Ti2PtAl3 (space group P6_3/mmc, #194) / DFT (r2SCAN) / net magnetic moment: 0.42 μB per atom